First-principles data

| compound | method | La-L bond length in the reactant (L = leaving ligand, bound through I) [Å] | total Wiberg-Mayer bond index to the leaving ligand | relaxed force constant of the dissociating bond [N/m] | total Bader charge of the departing ligand in the reactant complex [e] | electronic dissociation energy to unrelaxed fragments [kJ/mol] |
|---|---|---|---|---|---|---|
| gas-phase reaction LaI2 → LaI + I | PBE0-D3(BJ) | 2.929 | 1.17 | 118 | -0.65 | 404 |